First-principles data

Compound	System	Functional	Remark	Segregation energy relative to a substitutional site in bulk Al (negative = favorable segregation) [eV]
Cd impurity at the Σ9 (221)[1-10] symmetric tilt grain boundary in face-centered cubic Al	substituting on the most compressed Al site, one solute atom per 0.96 nm²	DFT (r2SCAN)	this method missed its lab check	0.03